{"compound": "substitutional Co on Ni sites at the Σ3 (111)[1-10] STGB in CsCl-structured NiAl", "system": "segregant areal density 1.76 nm^-2", "method": "PBEsol + Landauer transport", "remark": "the same calculation in r2SCAN missed its lab check on pure metals' clean boundaries; what a magnetic solute adds depends strongly on the functional; the functionals differ on the solute's moment; may not be converged; its magnetic state is unsure", "specific resistance added to the clean boundary's [fΩ m²]": 0.053, "specific resistance [fΩ m²]": 0.732, "mean electron reflection probability [%]": 44.3, "Landauer conductance per area [×10¹⁵ S/m²]": 0.6049}
{"compound": "Cu at the Σ9 (114)[1-10] symmetric tilt grain boundary in bcc W", "system": "substitutional (W replaced), solute loading 2.35 atoms per nm²", "method": "LAK + Landauer transport", "remark": "the same calculation in r2SCAN missed its lab check on pure metals' clean boundaries; the functionals differ widely on the added resistance; may not be converged", "specific resistance added to the clean boundary's [fΩ m²]": -0.040, "specific resistance [fΩ m²]": 1.50, "mean electron reflection probability [%]": 53.5, "Landauer conductance per area [×10¹⁵ S/m²]": 0.3562}
{"compound": "Mo at the Σ9 (114)[1-10] symmetric tilt grain boundary in fcc Ir", "system": "substituting for Ir, 3.19 solute atoms per nm²", "method": "LAK + Landauer transport", "remark": "the same calculation in r2SCAN missed its lab check on pure metals' clean boundaries; a lower structure may exist; may not be converged", "specific resistance added to the clean boundary's [fΩ m²]": 0.154, "specific resistance [fΩ m²]": 0.724, "mean electron reflection probability [%]": 59.4, "Landauer conductance per area [×10¹⁵ S/m²]": 0.8208}
{"compound": "S solute at the (10-13)[1-210] STGB in hcp Ru", "system": "substitutional (Ru replaced), solute loading 2.25 atoms per nm²", "method": "LAK + Landauer transport", "remark": "the same calculation in r2SCAN missed its lab check on pure metals' clean boundaries; the solute changed the boundary's structure; may not be converged", "specific resistance added to the clean boundary's [fΩ m²]": 0.137, "specific resistance [fΩ m²]": 0.455, "mean electron reflection probability [%]": 44.5, "Landauer conductance per area [×10¹⁵ S/m²]": 0.9777}
{"compound": "Mn_Sc at the Σ3 (112)[1-10] STGB in L1₂ Al3Sc", "system": "segregant areal density 0.61 nm^-2", "method": "LDA + Landauer transport", "remark": "the same calculation in r2SCAN missed its lab check on pure metals' clean boundaries; what a magnetic solute adds depends strongly on the functional; may not be converged", "specific resistance added to the clean boundary's [fΩ m²]": 0.12, "specific resistance [fΩ m²]": 1.86, "mean electron reflection probability [%]": 51.1, "Landauer conductance per area [×10¹⁵ S/m²]": 0.2751}
{"compound": "P substituting for Al at the Σ5 (210)[001] symmetric tilt grain boundary in CsCl-type RuAl", "system": "0.84 solute atoms per nm²", "method": "LAK + Landauer transport", "remark": "the same calculation in r2SCAN missed its lab check on pure metals' clean boundaries; may not be converged", "specific resistance added to the clean boundary's [fΩ m²]": 0.2, "specific resistance [fΩ m²]": 2.15, "mean electron reflection probability [%]": 74.0, "Landauer conductance per area [×10¹⁵ S/m²]": 0.3449}
{"compound": "Al impurity at the Σ19 (331)/[1-10] symmetric tilt boundary of fcc Cu", "system": "substitutional (Cu replaced), solute loading 0.9 atoms per nm²", "method": "LAK + Landauer transport", "remark": "the same calculation in r2SCAN missed its lab check on pure metals' clean boundaries; may not be converged", "specific resistance added to the clean boundary's [fΩ m²]": 0.014, "specific resistance [fΩ m²]": 0.278, "mean electron reflection probability [%]": 24.3, "Landauer conductance per area [×10¹⁵ S/m²]": 0.8735}
{"compound": "Si at the Σ5 CSL twist boundary on the (001) plane of fcc Al", "system": "substitutional (Al replaced), solute loading 1.25 atoms per nm²", "method": "PBEsol + Landauer transport", "remark": "the same calculation in r2SCAN missed its lab check on pure metals' clean boundaries; the solute changed the boundary's structure; may not be converged", "specific resistance added to the clean boundary's [fΩ m²]": 0.009, "specific resistance [fΩ m²]": 0.231, "mean electron reflection probability [%]": 26.3, "Landauer conductance per area [×10¹⁵ S/m²]": 1.136}
{"compound": "Ni in the Σ11 (113) symmetric grain boundary with a [1-10] tilt axis in bcc Mo", "system": "substitutional (Mo replaced), solute loading 1.01 atoms per nm²", "method": "LAK + Landauer transport", "remark": "the same calculation in r2SCAN missed its lab check on pure metals' clean boundaries; may not be converged", "specific resistance added to the clean boundary's [fΩ m²]": 0.052, "specific resistance [fΩ m²]": 0.962, "mean electron reflection probability [%]": 53.1, "Landauer conductance per area [×10¹⁵ S/m²]": 0.5515}
{"compound": "Sn at the Σ5 CSL twist boundary on the (001) plane of fcc Rh", "system": "substitutional (Rh replaced), solute loading 1.38 atoms per nm²", "method": "LAK + Landauer transport", "remark": "the same calculation in r2SCAN missed its lab check on pure metals' clean boundaries; may not be converged", "specific resistance added to the clean boundary's [fΩ m²]": 0.077, "specific resistance [fΩ m²]": 0.452, "mean electron reflection probability [%]": 52.0, "Landauer conductance per area [×10¹⁵ S/m²]": 1.151}
{"compound": "Mo substituting for Al at the Σ5 (310)[001] symmetric tilt grain boundary in θ-CuAl2", "system": "segregant areal density 2.2 nm^-2", "method": "LAK + Landauer transport", "remark": "the same calculation in r2SCAN missed its lab check on pure metals' clean boundaries; may include another fault beside the boundary; may not be converged", "specific resistance added to the clean boundary's [fΩ m²]": 0.497, "specific resistance [fΩ m²]": 1.02, "mean electron reflection probability [%]": 48.1, "Landauer conductance per area [×10¹⁵ S/m²]": 0.4712}
{"compound": "(111)-twinned MnP-type NiSi with Ni replaced by P at the twin boundary", "system": "segregant areal density 0.88 nm^-2", "method": "PBEsol + Landauer transport", "remark": "the same calculation in r2SCAN missed its lab check on pure metals' clean boundaries; may not be converged", "specific resistance added to the clean boundary's [fΩ m²]": -0.11, "specific resistance [fΩ m²]": 1.36, "mean electron reflection probability [%]": 45.8, "Landauer conductance per area [×10¹⁵ S/m²]": 0.3370}